Simulation summary

At the rev-vdW-DF2 level, CH2CHC* → CHCHC* + H* on Al/Cu-terminated θ-CuAl2(101) (remark: the surface itself rearranges) shows a C-H distance in the transition state (breaking bond) of 1.55 Å, a magnitude of the transition state's imaginary frequency (rigid slab) of 1179 cm-1, a net Bader charge on the adsorbate in the transition state of -2.61 e and a zero-point correction to the forward barrier of -0.19 eV. At the rev-vdW-DF2 level, the CH2OH* → CHOH* + H* elementary reaction on Si-terminated ZrSi2 ((021) facet, axes c < a < b) shows a C-H distance in the transition state (breaking bond) of 1.61 Å, a magnitude of the transition state's imaginary frequency (rigid slab) of 1112 cm-1, a net Bader charge on the adsorbate in the transition state of -1.13 e and a zero-point correction to the forward barrier of -0.17 eV. According to rev-vdW-DF2, the dissociation of adsorbed CHN(CH)CH2CH2N into adsorbed CHN(CH)CH2CHN and H on the Co/Si-terminated CoSi2(110) surface has a C-H distance in the transition state (breaking bond) of 1.77 Å, a magnitude of the transition state's imaginary frequency (rigid slab) of 570 cm-1, a net Bader charge on the adsorbate in the transition state of -2.56 e and a zero-point correction to the forward barrier of -0.19 eV. According to rev-vdW-DF2, H loss from adsorbed CHCCHCC to give CCCHCC* and H* on the Al/Co termination of CoAl(110) after preadsorption of 4.4 O atoms nm⁻² (slab area 0.91 × 10⁻¹⁴ cm² per cell) (remark: counts from the reactant's rearranged layer) has a C-H distance in the transition state (breaking bond) of 1.61 Å, a magnitude of the transition state's imaginary frequency (rigid slab) of 809 cm-1, a net Bader charge on the adsorbate in the transition state of -1.86 e and a zero-point correction to the forward barrier of -0.13 eV. According to rev-vdW-DF2, the reaction Ni(dmap)2* → Ni(CH3N(CH3)CH2C(CH3)O)(dmap)* + H* on Al/Ni-terminated NiAl(110) precovered with 21.9 Ni per nm² (1.64 nm² cell, dmap: 1-dimethylamino-2-propoxide) has a C-H distance in the transition state (breaking bond) of 1.56 Å, a magnitude of the transition state's imaginary frequency (rigid slab) of 822 cm-1, a net Bader charge on the adsorbate in the transition state of -0.20 e and a zero-point correction to the forward barrier of -0.19 eV. At the rev-vdW-DF2 level, CH3CH2I* dissociation to CH2CH2I* and H* on the Ir(111) surface at a Cp precoverage of 1.9 nm⁻² (slab area 1.61 × 10⁻¹⁴ cm² per cell) (remark: the layer has a lower arrangement that the search missed; further bonds break past the saddle) shows a C-H distance in the transition state (breaking bond) of 1.21 Å, a magnitude of the transition state's imaginary frequency (rigid slab) of 107 cm-1, a net Bader charge on the adsorbate in the transition state of 0.08 e and a zero-point correction to the forward barrier of -0.13 eV. At the rev-vdW-DF2 level, the reaction Ru(tmm)(CO)3* → Ru(CH2C(CH)CH2)(CO)3* + H* on Ru(10-15) precovered with 8.9 NH per nm² (1.69 nm² cell, tmm: trimethylenemethane) shows a C-H distance in the transition state (breaking bond) of 1.24 Å, a magnitude of the transition state's imaginary frequency (rigid slab) of 460 cm-1, a net Bader charge on the adsorbate in the transition state of -1.08 e and a zero-point correction to the forward barrier of -0.14 eV. According to rev-vdW-DF2, the reaction Rh(CH2CHCH2)(CO)2* + O* → Rh(CH2CHCH)(CO)2* + OH* on Rh(211) precovered with 7.5 O per nm² (slab area 1.07 × 10⁻¹⁴ cm² per cell) (remark: the layer rearranges into a higher form than its reference, and a lower one may exist) has a C-H distance in the transition state (breaking bond) of 1.27 Å, a H-O distance in the transition state (forming bond) of 1.34 Å, a magnitude of the transition state's imaginary frequency (rigid slab) of 1096 cm-1, a net Bader charge on the adsorbate in the transition state of -0.51 e and a zero-point correction to the forward barrier of -0.12 eV.